Computed values

r²SCAN predicts that Ga at the Si position in TiTaSi2 (P-6m2, hexagonal) (on 1 of 18 sublattice sites) has a lattice parameter a of 2.929 angstrom, a c-axis lattice parameter of 8.316 angstrom, an average bond length at the dopant site (12 nearest neighbors) of 2.809 angstrom and a relative change in volume per atom of 0.425 %.
PBE gives θ-TaN (P-6m2, hexagonal) a D(E) averaged from about 0.2 eV below to about 0.2 eV above EF of 0.033 states/eV per atom.
r²SCAN gives N at the O position (4-fold site) in hexagonal Gd2O3 (P-3m1, trigonal) (16.7% N doping) (remark: doubtful) a total spin magnetic moment of the cell of 27 μB and a max. atomic spin moment ms of 6.749 μB.
PBE predicts that the (1 1 0) surface of VCo2Sn (Fm-3m, cubic) (4.3 Å thin film) (remark: doubtful) has a D(E) averaged from about 0.2 eV below to about 0.2 eV above EF of 1.150 states/eV per atom, a near-EF spin polarization of 4.32 % and a max. atomic spin moment ms of 0.626 μB.